crystal	symmetry	case	method	remark	electron affinity χ [eV]	lab value
TaAlO4	P2/c	(001) slab, 4.9 Å thick	SCAN	-	3.96	-
hexagonal CdTe	P6_3mc	(10-10) slab, 15.7 Å thick	PBE	-	3.93	CdTe (cubic, F-43m): electron affinity = 4.4 eV
SnHfS4	C2/m	two-dimensional structure, 1 monolayer	PBEsol	-	6.44	-
Pb4SnSe4Te	R3m	(11-20) surface, 6.5 Å film	WC	-	4.02	-
ordered GeS0.5Te0.5	R3m	(11-20) slab, 10.0 Å thick	PBEsol	-	4.17	-
Al2O3	R-3	(11-20) slab, 4.8 Å thick	PBE0@PBE	-	2.71	Al2O3 (phase not stated): electron affinity = 1.92 eV
VReSe3S	-	sheet	PBE	doubtful	4.09	-
BiSbSe3	Pnma	(100) slab, 5.8 Å thick	PBEsol	-	4.48	-
MgO	Fm-3m	(110) surface, 7.5 Å film	LDA	-	3.11	MgO (Fm-3m): electron affinity = 0.85 eV
Pb3Se2Te	Immm	(001) slab, 19.8 Å thick	LAK	-	3.85	-
Zn2MgO3	-	(010)-oriented slab, ~15 Å thick ({110} of the parent cubic lattice), outermost Zn replaced by Cd	r2SCAN	-	4.16	-
ordered Ga0.5Al0.5N	Cm	(010) slab, 6.3 Å thick	PBE	-	3.64	-